## KS2Sn [C2/m]
r2SCAN results
volumetric mass density: 3.59 g/cm3
signed distance to the hull of all other phases (positive above): 103 meV per atom
cohesive energy: 3.35 eV per atom
N(EF): 0.70 per eV per atom